Calculated properties

GaAs(110) with one OH on each top Ga and one H on each top As, recoil ejection of H from the surface, outermost H atom with 1 H-O bond to the surface, 6.189 eV recoil along the outward surface normal, 1.35 nm² cell, 0 K, single trajectory / r2SCAN molecular dynamics / normal kinetic energy of the H atom at 1.63 fs: 4.53 eV / normal kinetic energy of the H atom at 3.69 fs: 1.97 eV / normal kinetic energy of the H atom at 7.06 fs: 0.66 eV / normal kinetic energy of the H atom at 12.51 fs: 0.30 eV / normal kinetic energy of the H atom at 19.84 fs: 0.22 eV